1. Br2 Cs2 F4 Hf1 (C2/m): DFT (PBEsol) (remark: without LO-TO splitting) highest zone-center phonon frequency 573 cm-1
2. Fe3 Rh1 Ta4 (P4/mmm): PET-OMat-S (machine-learned potential) (remark: without LO-TO splitting) highest zone-center phonon frequency 204 cm-1
3. Ag2 Fe1 Ni1 (P4mm): DFT (PBEsol) (remark: without LO-TO splitting) highest zone-center phonon frequency 232 cm-1
4. Ag1 Ga4 Ni1 Pt2 (Pm): DFT (PBEsol) (remark: without LO-TO splitting) highest zone-center phonon frequency 223 cm-1
5. Zn2SnTe3 (P-3m1): hybrid DFT (HSE06) (remark: without LO-TO splitting) highest zone-center phonon frequency 150 cm-1
6. YAg5 (C2/m): DFT (PBEsol) (remark: doubtful: it relaxed to a cell whose proportions differ from the given one's by over 8%; without LO-TO splitting) highest zone-center phonon frequency 180 cm-1
7. arsenic(III) chloride (R-3), at 6 gigapascals: DFT-LDA (remark: doubtful: it relaxed to a cell whose proportions differ from the given one's by over 8%; without LO-TO splitting) highest zone-center phonon frequency 329 cm-1
8. As1 Cl1 Sr2 (R-3m): DFT-LDA (remark: without LO-TO splitting) highest zone-center phonon frequency 170 cm-1
9. C29H23OP (Cc), at 2 GPa: rVV10 (remark: without LO-TO splitting) highest zone-center phonon frequency 3184 cm-1
10. Cd1 Ge1 In1 S4 Tl1 (I222): DFT (PBEsol) (remark: without LO-TO splitting) highest zone-center phonon frequency 369 cm-1
11. Au1 Ir5 (P4/mmm): DFT (PBEsol) (remark: without LO-TO splitting) highest zone-center phonon frequency 203 cm-1
12. Ni3 Pt5 (I-4m2): EAM (force field) (remark: without LO-TO splitting) highest zone-center phonon frequency 219 cm-1
13. Ca2 Ge1 Sb2 (Cmc21): PET-OMat-S (machine-learned potential) (remark: without LO-TO splitting) highest zone-center phonon frequency 199 cm-1
14. Ag3AsS4 (I-42m): PET-OMAD-S (machine-learned potential) (remark: without LO-TO splitting) highest zone-center phonon frequency 348 cm-1
15. La9Ir2Sn3 (P-3m1): PET-OMat-S (machine-learned potential) (remark: without LO-TO splitting) highest zone-center phonon frequency 185 cm-1
16. Cd2 Ti1 Zn1 (P4/mmm): HSE03 (remark: without LO-TO splitting) highest zone-center phonon frequency 225 cm-1
17. Al1 La2 Lu1 O6 (Pm): MACE-MPA-0 (machine-learned potential) (remark: without LO-TO splitting) highest zone-center phonon frequency 682 cm-1
18. molybdenum(VI) oxide (P6/mmm): hybrid DFT (HSE06) (remark: without LO-TO splitting) highest zone-center phonon frequency 847 cm-1; vs lab value: MoO3 (Pnma): highest zone-centre phonon 996 cm⁻¹ (298 K, b_u Mo-O1 stretch, infrared spectroscopy)
19. Bi4 Sc1 Se7 (P-3m1): GFN1-xTB (tight binding) (remark: without LO-TO splitting) highest zone-center phonon frequency 234 cm-1
20. Cr1 S4 Zr4 (I4/m): MACE-MPA-0 (machine-learned potential) (remark: without LO-TO splitting) highest zone-center phonon frequency 294 cm-1
21. Ni6 Pb1 Ti1 (P4/mmm): DFT (PBEsol) (remark: without LO-TO splitting) highest zone-center phonon frequency 287 cm-1
22. Ag2 F6 U1 (P-62m): DFT (r2SCAN) (remark: doubtful; without LO-TO splitting) highest zone-center phonon frequency 462 cm-1
23. NiGaSe2 (P-4m2): PET-OMat-S (machine-learned potential) (remark: without LO-TO splitting) highest zone-center phonon frequency 243 cm-1
24. Pd2 Sn2 Y1 (P4/nmm): PET-OMat-S (machine-learned potential) (remark: without LO-TO splitting) highest zone-center phonon frequency 220 cm-1